Calculated properties

compound & space group & system & experimental value & method & result \\
\hline
PbHCl & P4/nmm, tetragonal & same cell size and shape as PbFCl & - & GLLB-SC & orientationally averaged effective hole mass (harmonic average) 0.534 m0 \\
Heusler HfCu2Al & Fm-3m & - & - & LDA & average volume per atom 14.0 Å³ per atom \\
TaVMoC2 & R3m & - & - & PET-OMat-S (machine-learned potential) & Hill shear modulus 128.0 GPa; VRH Young's modulus 329.1 GPa; second-order elastic constant C$_{11}$ 446.5 GPa; second-order elastic constant C$_{12}$ 134.5 GPa; second-order elastic constant C$_{13}$ 179.2 GPa; second-order elastic constant C$_{33}$ 423.6 GPa \\
Ir$_3$Pt & P$\bar{6}$m2, hexagonal & - & - & LDA & average volume per atom 14.2 Å³ per atom \\
MgPb$_2$S$_2$Se & I4/mmm, tetragonal & - & - & LDA & calculated energy gap 0.84 eV \\
zinc-blende cadmium(II) telluride & F$\bar{4}$3m, cubic & -1.5% [001] uniaxial strain & unstrained CdTe (cubic, F-43m): band gap 1.44 eV (direct) & PBE & calculated direct band gap 0.542 eV \\
hexagonal titanium diboride & - & - & - & r2SCAN & electronic DOS in a window of about ±0.2 eV centered on the Fermi energy 0.125 states/eV per atom \\
Na2Te & Fm-3m & -0.8% biaxial strain in the (001) plane & - & PBEsol & min. optical phonon freq. at Γ (imag. as negative) 140.8 cm^-1; direction-averaged lattice contribution to the thermal conductivity at 300 K 3.837 W m⁻¹ K⁻¹; lattice thermal conductivity perpendicular to the c axis at 300 K 3.867 W m⁻¹ K⁻¹; lattice thermal conductivity parallel to c (300 K) 3.776 W m⁻¹ K⁻¹; lattice thermal conductivity (κ$_{xx}$ + κ$_{yy}$ + κ$_{zz}$)/3 at 300 K with one isotope per element 3.877 W m⁻¹ K⁻¹ \\